Calculated properties

r²SCAN gives a self-trapped hole in IrSbTe (P213) (remark: no self-trapped carrier was found) a trapping energy of 0.00 eV.
r2SCAN+rVV10 predicts that a self-trapped electron in Ta2Sb2S7 (Imm2) (remark: no self-trapped carrier was found) has a trapping energy of 0.00 eV.
r2SCAN+rVV10 predicts that a self-trapped hole (STH) in CuIn$_3$P$_2$Te$_2$ (#115) (remark: no self-trapped carrier was found) has a trapping energy of 0.00 eV.
r²SCAN gives electron self-trapping in Y$_4$Al$_2$O$_9$ (yttrium aluminium monoclinic) (#14) (remark: the carrier may be free) a trapping energy of 0.42 eV, a level below conduction band of 2.20 eV and a distortion energy of 1.78 eV.
r²SCAN gives a self-trapped hole (STH) in Ca$_3$InP$_3$ (#62) (remark: no self-trapped carrier was found) a trapping energy of 0.00 eV.
r²SCAN gives a self-trapped hole in Bi(BF4)3 (P63/m) a trapping energy of 2.18 eV, a level above valence band of 4.99 eV and a distortion energy of 2.81 eV.
r²SCAN gives a self-trapped hole (STH) in Ba$_2$P$_2$TeO$_9$ (#2) a trapping energy of 1.00 eV, a level above valence band of 2.46 eV and a distortion energy of 1.46 eV.
r²SCAN gives a self-trapped hole (STH) in Y$_4$Si$_2$O$_7$S$_3$ (#141) a trapping energy of 0.71 eV, a level above valence band of 1.50 eV and a distortion energy of 0.79 eV.